First-principles data

Compound & Space group & Case & Functional & net spin moment [μ_B/atom] \\
\hline
UIrSn2 & Immm & - & MS1 & 0.64 \\
Mn2Fe3Al4 & P-3m1, #164 & at 8 GPa & DFT-LDA & 0.53 \\